GGA-PBEsol run on intermetallic YbSn₃, slab model of the (111) surface, about 11 Å thick (remark: doubtful) finished: electronic density of states near the Fermi level (within about 0.2 eV) = 0.412 states/eV per atom
r²SCAN run on orthorhombic cesium silver copper oxide (Cs₂AgCuO₄) (space group Amm2), (010) surface, 5.2 Å film finished: calculated lowest direct bandgap = 1.602 eV
PET-OMat-S (machine-learned potential) run on orthorhombic yttrium nickel telluride (Y₇Ni₂Te₂) (space group Imm2) finished: volume per atom = 26.5 Å³ per atom
HSE06 run on Ca2MgPt7P3 (space group I-4m2), neutral Ca vacancy, 26-atom cell, from the pure elements (remark: doubtful: it includes the strain energy of another functional's geometry) finished: E_f = 4.01 eV
HSEsol run on tetragonal intermetallic V₅W₄ (space group I4/mmm), molybdenum at the vanadium position (8-fold site), 1 in 15 finished: electronic density of states near the Fermi level (within about 0.4 eV) = 0.770 states/eV per atom
r2SCAN+rVV10 run on LaNi4Cu (space group P-6m2) finished: electronic density of states near the Fermi level (within about 0.4 eV) = 0.770 states/eV per atom, spin polarization near the Fermi level = -43.18 %, maximum spin magnetic moment on a single atom = 0.337 μB
r2SCAN+SOC run on TaW3S5Te3 (space group Pm) finished: electronic density of states near the Fermi level (within about 0.4 eV) = 0.332 states/eV per atom
r²SCAN run on Pt5Ag6 (space group C2/m), (100) surface, 9.1 Å film finished: surface formation energy = 1.66 J/m²
HISS run on HgZn3O4 (space group Pmn21) finished: calculated HOMO-LUMO gap = 2.008 eV
r²SCAN run on triclinic intermetallic Ru₃Pt₃Ag₄Cu₄ (space group P1̄) finished: longitudinal acoustic velocity (polycrystalline average) = 4.484 km s⁻¹, transverse wave speed c_T in a polycrystalline solid = 2.242 km s⁻¹, elastic Debye temperature θ_D = 307.1 K
WC run on Hf2Zr7 (space group P-62m), (10-10) surface, 14.9 Å film finished: electronic density of states near the Fermi level (within about 0.2 eV) = 1.361 states/eV per atom
HSE06 run on monoclinic Fe₂AsPSe₂ (space group P2₁) finished: volume per atom = 14.8 Å³ per atom
WC run on orthorhombic intermetallic BaZn₂ (space group Imma), calcium at the barium position, 1 in 8 finished: electronic density of states near the Fermi level (within about 0.4 eV) = 0.640 states/eV per atom
BLYP run on Mg3ScNi4 (space group P4/mmm) (remark: doubtful: it includes the strain energy of another functional's geometry) finished: heat of formation = -0.34 eV atom⁻¹
GGA-PBEsol run on Ag4Cu5, (001) film, about 12 Å thick ({531} on the underlying cubic axes) finished: unit-cell edge length a = 4.620 Å, unit-cell edge length b = 4.697 Å, mean nearest-neighbour distance = 2.538 Å, thickness between the outermost atoms = 10.61 Å
HISS run on tetragonal intermetallic HfZrMoZn (space group P4mm), neutral zinc vacancy, 32-atom cell finished: electronic density of states near the Fermi level (within about 0.4 eV) = 0.672 states/eV per atom